[r2SCAN on HSE06 geometries] Si, vanadium interstitial complexed with substitutional Au, charge -1, spin 3/2, about C3v symmetry, nucleus: V with 9 Si at 2.49 to 2.72 Å and 1 Au at 2.61 Å, part of the defect and with the most spin (remark: transition-metal guests' couplings missed their lab check; sensitive to the k-mesh; rough, as it's sensitive to the k-mesh; the orbital term is left out, and may be large): ⁵¹V isotropic HFCC = 44.5 MHz, dipolar ⁵¹V hyperfine coupling T (A∥ = a_iso + 2T) = -5.54 MHz